N12 run on monoclinic ordered W0.2Mo0.8S0.8Se1.2 (Cm) finished: calculated smallest direct gap = 1.397 eV
HSE06 run on monoclinic ordered Cd0.8Hg0.2S0.8Te0.2 (Cm) finished: calculated smallest direct gap = 0.984 eV